Calculated properties

seventh transition state in the aqueous cleavage of the Si-N bond of Si(NH2)2(OH)-NHSiH3 (a cluster model of silicon nitride) by water (helped by acetic acid), 3 further explicit waters, etchant at 1 mol/L, associative path; at this point: Si-N breaks / ωB97M-V/SMD//B3LYP-D4 / Si-N Wiberg bond order (bond to the leaving group): 0.09 / intrinsic atomic orbital charge on the central Si: 1.82 e / intrinsic atomic orbital charge on the leaving N: -1.00 e
the first intermediate in the aqueous cleavage of the Si-N bond of SiF3-N(SiH3)2 (a cluster model of silicon nitride) by F⁻ with NH4⁺, 3 further explicit waters, etchant at 1 mol/L, its parts already together, associative path; at this point: adduct / ωB97M-V/SMD//B3LYP-D4 / Si-N Wiberg bond order (bond to the leaving group): 0.74 / intrinsic atomic orbital charge on the central Si: 1.99 e / intrinsic atomic orbital charge on the leaving N: -1.34 e
second transition state for Si-N bond cleavage in the silicon nitride cluster model SiF₃-NH₂ by HF in water, 3 further explicit waters, etchant at 1 mol/L, associative path; at this point: H transfer / ωB97M-V/SMD//B3LYP-D4 / Si-N Wiberg bond order (bond to the leaving group): 0.67 / intrinsic atomic orbital charge on the central Si: 2.03 e / intrinsic atomic orbital charge on the leaving N: -0.96 e
intermediate 1 for NH₃-assisted Si-N hydrolysis of Si(NHSiH₃)₂F-NHSiH₃ (Si3N4 cluster model) in water, 3 further explicit waters, etchant at 1 mol/L, associative path; at this point: adduct / ωB97M-V/SMD//B3LYP-D4 / Si-N Wiberg bond order (bond to the leaving group): 0.68 / intrinsic atomic orbital charge on the central Si: 1.76 e / intrinsic atomic orbital charge on the leaving N: -1.16 e / Si-O Wiberg bond order (new bond): 0.53
the first transition state in the aqueous cleavage of the Si-N bond of Si(OSiH3)3-NHSiH3 (a cluster model of silicon oxynitride) by F⁻, 3 further explicit waters, etchant at 1 mol/L, associative path; at this point: Si-O forms and H transfer / ωB97M-V/SMD//B3LYP-D4 / Si-N Wiberg bond order (bond to the leaving group): 0.80 / intrinsic atomic orbital charge on the central Si: 1.82 e / intrinsic atomic orbital charge on the leaving N: -1.17 e / Si-O Wiberg bond order (forming bond): 0.25
intermediate in the aqueous cleavage of the Si-N bond of Si(OH)3-NH2 (a cluster model of silicon nitride) by H3PO4 with H3O⁺, 3 further explicit waters, etchant at 1 mol/L, its parts already together, associative path; at this point: adduct / ωB97M-V/SMD//B3LYP-D4 / Si-N Wiberg bond order (bond to the leaving group): 0.43 / intrinsic atomic orbital charge on the central Si: 1.86 e / intrinsic atomic orbital charge on the leaving N: -0.77 e
fourth intermediate in the aqueous cleavage of the Si-N bond of SiF3-NHSiH3 (a cluster model of silicon nitride) by F⁻ with NH4⁺, 3 further explicit waters, etchant at 1 mol/L, its parts already together, associative path; at this point: adduct / ωB97M-V/SMD//B3LYP-D4 / Si-N Wiberg bond order (bond to the leaving group): 0.40 / intrinsic atomic orbital charge on the central Si: 1.96 e / intrinsic atomic orbital charge on the leaving N: -0.94 e / Si-O Wiberg bond order (new bond): 0.57
second transition state in the aqueous cleavage of the Si-N bond of SiF3-NHSiH3 (a cluster model of silicon nitride) by acid hydrolysis with H3O⁺, 3 further explicit waters, etchant at 1 mol/L, associative path; at this point: 2 H transfers / ωB97M-V/SMD//B3LYP-D4 / Si-N Wiberg bond order (bond to the leaving group): 0.65 / intrinsic atomic orbital charge on the central Si: 2.02 e / intrinsic atomic orbital charge on the leaving N: -1.09 e
first intermediate in the aqueous cleavage of the Si-N bond of Si(OSi(OH)3)(OH)2-NHSiH3 (a cluster model of nitride with silica on it) by OH⁻, 3 further explicit waters, etchant at 1 mol/L, associative path; at this point: adduct / ωB97M-V/SMD//B3LYP-D4 / Si-N Wiberg bond order (bond to the leaving group): 0.70 / intrinsic atomic orbital charge on the central Si: 1.82 e / intrinsic atomic orbital charge on the leaving N: -1.17 e
fourth intermediate in the aqueous cleavage of the Si-N bond of SiF3-NHSiH3 (a cluster model of silicon nitride) by water (helped by H2SO4), 3 further explicit waters, etchant at 1 mol/L, its parts already together, associative path; at this point: adduct / ωB97M-V/SMD//B3LYP-D4 / Si-N Wiberg bond order (bond to the leaving group): 0.44 / intrinsic atomic orbital charge on the central Si: 1.94 e / intrinsic atomic orbital charge on the leaving N: -0.93 e
first transition state for cleavage of the Si-N bond in the silicon nitride cluster model Si(NH₂)₃-NHSiF₃ by aqueous OH⁻, 3 further explicit waters, etchant at 1 mol/L, associative path; at this point: Si-O forms and H transfer / ωB97M-V/SMD//B3LYP-D4 / Si-N Wiberg bond order (bond to the leaving group): 0.62 / intrinsic atomic orbital charge on the central Si: 1.72 e / intrinsic atomic orbital charge on the leaving N: -1.22 e / Si-O Wiberg bond order (forming bond): 0.22
intermediate 1 for HF-assisted Si-N hydrolysis of Si(NHSiH₃)₂F-NHSiH₃ (Si3N4 cluster model) in water, 3 further explicit waters, etchant at 1 mol/L, associative path; at this point: adduct / ωB97M-V/SMD//B3LYP-D4 / Si-N Wiberg bond order (bond to the leaving group): 0.64 / intrinsic atomic orbital charge on the central Si: 1.77 e / intrinsic atomic orbital charge on the leaving N: -1.09 e / Si-O Wiberg bond order (new bond): 0.41
second transition state in the aqueous cleavage of the Si-N bond of Si(NH2)2-NH in the ring Si(NH2)2NH(SiH2NH) (a cluster model of silicon nitride) by F⁻, 3 further explicit waters, etchant at 1 mol/L, associative path; at this point: H transfer / ωB97M-V/SMD//B3LYP-D4 / Si-N Wiberg bond order (bond to the leaving group): 0.43 / intrinsic atomic orbital charge on the central Si: 1.75 e / intrinsic atomic orbital charge on the leaving N: -1.08 e
sixth transition state in the aqueous cleavage of the Si-N bond of Si(NHSiH3)(NH2)2-NHSiH3 (a cluster model of silicon nitride) by water (helped by H3PO4), 3 further explicit waters, etchant at 1 mol/L, associative path; at this point: Si-N breaks / ωB97M-V/SMD//B3LYP-D4 / Si-N Wiberg bond order (bond to the leaving group): 0.18 / intrinsic atomic orbital charge on the central Si: 1.78 e / intrinsic atomic orbital charge on the leaving N: -0.98 e
second transition state in the aqueous cleavage of the Si-N bond of Si(NHSiH3)2(NH2)-NH2 (a cluster model of silicon nitride) by HF with H3O⁺, 3 further explicit waters, etchant at 1 mol/L, its parts already together, associative path; at this point: 2 H transfers / ωB97M-V/SMD//B3LYP-D4 / Si-N Wiberg bond order (bond to the leaving group): 0.43 / intrinsic atomic orbital charge on the central Si: 1.76 e / intrinsic atomic orbital charge on the leaving N: -0.77 e
the second transition state in the aqueous cleavage of the Si-N bond of Si(NH2)3-NHSiH3 (a cluster model of silicon nitride) by HF2⁻ with NH4⁺, 3 further explicit waters, etchant at 1 mol/L, its parts already together, associative path; at this point: H transfer / ωB97M-V/SMD//B3LYP-D4 / Si-N Wiberg bond order (bond to the leaving group): 0.58 / intrinsic atomic orbital charge on the central Si: 1.77 e / intrinsic atomic orbital charge on the leaving N: -1.06 e
second intermediate that forms as HF cleaves the Si–N bond of an aqueous Si(NH₂)(OH)₂-N(SiH₃)₂ cluster representing silicon nitride, 3 further explicit waters, etchant at 1 mol/L, associative path; at this point: adduct / ωB97M-V/SMD//B3LYP-D4 / Si-N Wiberg bond order (bond to the leaving group): 0.45 / intrinsic atomic orbital charge on the central Si: 1.88 e / intrinsic atomic orbital charge on the leaving N: -1.13 e / Si-F Wiberg bond order (new bond): 0.57
the first intermediate in the aqueous cleavage of the Si-N bond of SiF3-NH2 (a cluster model of silicon nitride) by acid hydrolysis with H3O⁺, 3 further explicit waters, etchant at 1 mol/L, associative path; at this point: adduct / ωB97M-V/SMD//B3LYP-D4 / Si-N Wiberg bond order (bond to the leaving group): 0.75 / intrinsic atomic orbital charge on the central Si: 2.01 e / intrinsic atomic orbital charge on the leaving N: -1.01 e / Si-O Wiberg bond order (new bond): 0.37
third intermediate in the aqueous cleavage of the Si-N bond of Si(SiH3)(NH2)2-NHSiH3 (a cluster model of silicon-rich nitride) by HF2⁻, 3 further explicit waters, etchant at 1 mol/L, associative path; at this point: adduct / ωB97M-V/SMD//B3LYP-D4 / Si-N Wiberg bond order (bond to the leaving group): 0.43 / intrinsic atomic orbital charge on the central Si: 1.51 e / intrinsic atomic orbital charge on the leaving N: -0.96 e
second transition state in the aqueous cleavage of the Si-N bond of Si(NHSiH3)(OSiH3)(OH)-NHSiH3 (a cluster model of silicon oxynitride) by HF, 3 further explicit waters, etchant at 1 mol/L, associative path; at this point: Si-N breaks / ωB97M-V/SMD//B3LYP-D4 / Si-N Wiberg bond order (bond to the leaving group): 0.16 / intrinsic atomic orbital charge on the central Si: 1.89 e / intrinsic atomic orbital charge on the leaving N: -0.99 e
fourth transition state in the aqueous cleavage of the Si-N bond of Si(NH2)3-N(SiH3)2 (a cluster model of silicon nitride) by HF with HCl, 3 further explicit waters, etchant at 1 mol/L, its parts already together, associative path; at this point: Si-F forms / ωB97M-V/SMD//B3LYP-D4 / Si-N Wiberg bond order (bond to the leaving group): 0.72 / intrinsic atomic orbital charge on the central Si: 1.74 e / intrinsic atomic orbital charge on the leaving N: -1.34 e / Si-F Wiberg bond order (forming bond): 0.10
the fifth intermediate in the aqueous cleavage of the Si-N bond of Si(NH2)F2-N(SiH3)2 (a cluster model of silicon nitride) by water (helped by H3PO4), 3 further explicit waters, etchant at 1 mol/L, associative path; at this point: adduct / ωB97M-V/SMD//B3LYP-D4 / Si-N Wiberg bond order (bond to the leaving group): 0.48 / intrinsic atomic orbital charge on the central Si: 1.93 e / intrinsic atomic orbital charge on the leaving N: -1.10 e / Si-O Wiberg bond order (new bond): 0.83
second intermediate in the aqueous cleavage of the Si-N bond of SiF3-NHSiH3 (a cluster model of silicon nitride) by HF with HCl, 3 further explicit waters, etchant at 1 mol/L, its parts already together, associative path; at this point: adduct / ωB97M-V/SMD//B3LYP-D4 / Si-N Wiberg bond order (bond to the leaving group): 0.47 / intrinsic atomic orbital charge on the central Si: 2.06 e / intrinsic atomic orbital charge on the leaving N: -0.95 e
first transition state in the aqueous cleavage of the Si-N bond of Si(NH2)2F-NHSiH3 (a cluster model of silicon nitride) by water, 6 further explicit waters, in pure water, associative path; at this point: Si-O forms / ωB97M-V/SMD//B3LYP-D4 / Si-N Wiberg bond order (bond to the leaving group): 0.77 / intrinsic atomic orbital charge on the central Si: 1.84 e / intrinsic atomic orbital charge on the leaving N: -1.20 e / Si-O Wiberg bond order (forming bond): 0.13